Simulation summary

Crystal; Symmetry; System; Functional; Remark; Result
Al2O3 on (0001)-oriented Al0.25Ga0.75N; -; "Al atom (bonded to 3 N at 1.88 to 1.91 Å; 1.9 Å from the defect's centre; 6.0 Å into the Al0.25Ga0.75N from the interface at the Ga face (0001) of Al0.25Ga0.75N) at an N vacancy (charge 0; spin moment 1 μB; 6.1 Å into the Al0.25Ga0.75N from the interface at the N face (000-1) of Al0.25Ga0.75N) in a stack"; r2SCAN ΔSCF on HSE06 geometries; "atoms' shifts narrowly missed their lab check; one small model of the interface; the glass has partly ordered; the mean of any spin-split line; includes a move of the unpaired electrons, which photoemission may not show; the frozen core made Al's shifts 12% off in test molecules"; Al 2p binding energy shift with respect to the same atom without the defect 0.14 eV
corundum (aluminum oxide); -; (O_{i} + Si_{Al}) complex, charge -1, atom: Al with 7 O at 1.82 to 2.36 Å, 2.0 Å from the defect; HSE06 ΔSCF on r2SCAN geometries; such values missed their lab check, which had only other elements; Al 2p core-level shift relative to the perfect crystal -0.24 eV
a-Al2O3/a-SiO2 stack; -; "Al atom (bonded to 1 H at 1.62 Å and 3 O at 1.73 to 1.82 Å; bonded to the added H; 4.6 Å into the amorphous Al2O3 from the interface) at interstitial H (charge -1; 5.4 Å into the amorphous Al2O3 from the interface) in a stack"; PBEsol ΔSCF on HSE06 geometries; "atoms' shifts narrowly missed their lab check; one small model of the interface; includes a wider rearrangement of the stack; atoms move off their sites; the frozen core made Al's shifts 12% off in test molecules"; "Al 2p binding energy shift relative to the average inside the defect-free amorphous Al2O3 -0.87 eV; initial-state (IS) core-level shift ΔE_IS of Al 2p, with the mean binding energy inside the defect-free amorphous Al2O3 taken as zero -0.74 eV; final-state contribution to the Al 2p core-level shift relative to the mean line inside defect-free amorphous Al2O3 -0.13 eV"
wurtzite AlN; P63mc; Al on N's site, charge +2, atom: Al with 4 N at 1.84 to 2.06 Å and 1 Al at 2.61 Å, 4.0 Å from the defect; r2SCAN ΔSCF; such values missed their lab check, which had only other elements; "Al 2p core-level shift relative to the perfect crystal 1.49 eV; initial-state contribution to the Al 2p core-level shift relative to the perfect crystal 1.55 eV; core-hole screening component of the aluminum 2p XPS chemical shift vs. the defect-free crystal -0.06 eV"